Calculated properties

bare Mo(110) versus α-cristobalite SiO2(101) with 4.9 Si-H per nm², initial uptake of MoOCl4 with no inhibitor, precursor gas at 10 Pa by transition-state theory on rev-vdW-DF2//r2SCAN+rVV10 (no better than guessing on published processes) (remark: this method missed its lab check on sticking probabilities; first steps on ideal surfaces, not a film's selectivity; the limits are for a further step that takes 1 s or no time; this approach missed its lab check on selectivity; uptake on Mo(110) may be too high) => lower limit of log10 of the uptake rate on Mo(110) over that on H-terminated cristobalite (250 °C) 12, lower limit of log10 of the uptake rate on Mo(110) over that on H-terminated cristobalite (400 °C) 10.3, lower limit of log10 of the uptake rate on Mo(110) over that on H-terminated cristobalite (550 °C) 9.2, upper limit of log10 of the uptake rate on Mo(110) over that on H-terminated cristobalite (250 °C) 14.8, upper limit of log10 of the uptake rate on Mo(110) over that on H-terminated cristobalite (400 °C) 15.4, upper limit of log10 of the uptake rate on Mo(110) over that on H-terminated cristobalite (550 °C) 15.8